DFT results

| Crystal | System | Functional | Remark | Result |
|---|---|---|---|---|
| Al substituting for Cu at the coincidence interface of Al-terminated θ-CuAl2(001) with Ta-terminated WC-type TaN(0001) | 1.08 nm² per antisite atom, 3:15 surface unit cells, rotation angle 15°, misfit strains of 0.1% and -3.7% taken up by TaN | PBEsol | the same calculation in r2SCAN missed its lab check; an idealized interface, with no sites tried inside the TaN; the fracture surfaces are metastable; may depend strongly on the coverage; the conductor would break within itself first | Rice–Wang change in the work of separation per antisite atom on the CuAl2 fracture surface (negative if embrittling) -0.50 eV |
| iridium substituted for aluminum at the coincidence interface of IrAl(110) and oxygen-terminated alpha-quartz SiO2(0001) | 1.27 nm² per antisite atom, 10:6 surface unit cells, rotation angle 0°, misfit strains of 1.4% and -0.6% taken up by SiO2 | RPBE | the same calculation in r2SCAN missed its lab check; an idealized interface, with no sites tried inside the SiO2; the partner has distorted; the conductor would break within itself first; the fracture surfaces are metastable; the bare oxygen-rich face may have a lower form | Rice–Wang change in the work of separation per antisite atom on the IrAl fracture surface (negative if embrittling) -0.89 eV |